{"compound": "Al7BN8", "space_group": "Cm", "system": "Pd on B's site, an ordered alloy", "method": "DD-RSH-CAM", "distance from the Pd atom to its nearest neighbour, N (charge +2) [Å]": 1.96, "displacement of the Pd atom from the lattice site (charge +2) [Å]": 0.24, "distance from the Pd atom to its nearest neighbour, N (charge +1) [Å]": 2.00, "displacement of the Pd atom from the lattice site (charge +1) [Å]": 0.21, "distance from the Pd atom to its nearest neighbour, N (charge 0) [Å]": 2.10, "displacement of the Pd atom from the lattice site (charge 0) [Å]": 0.11}
{"compound": "BN", "space_group": "F-43m, no. 216", "system": "Pd(B)", "method": "DFT-HSE06", "distance from the Pd atom to its nearest neighbour, N (charge +2) [Å]": 1.85, "displacement of the Pd atom from the lattice site (charge +2) [Å]": 0.06, "distance from the Pd atom to its nearest neighbour, N (charge +1) [Å]": 1.85, "displacement of the Pd atom from the lattice site (charge +1) [Å]": 0.02, "distance from the Pd atom to its nearest neighbour, N (charge 0) [Å]": 1.89, "displacement of the Pd atom from the lattice site (charge 0) [Å]": 0.01}